Calculated properties

Compound  Symmetry  Method  Remark  Result
trigonal ordered In0.125Ga0.125Al0.75N  P3m1  PBEsol  -  hole mass (harmonic mean over directions) 0.784 m_e; shear modulus (Hill average) 102.1 GPa; Young's modulus (Hill average) 259.3 GPa; elastic constant C11 337.3 GPa; elastic constant C12 124.8 GPa
IrSiTe  P2$_1$/c  r2SCAN  -  hole mass (harmonic mean over directions) 0.359 m_e
ZrSn$_3$S$_7$Se  P3m1  mTASK  -  hole mass (harmonic mean over directions) 0.597 m_e
KBaSeBr  P4/mmm  PBEsol  doubtful  hole mass (harmonic mean over directions) 0.492 m_e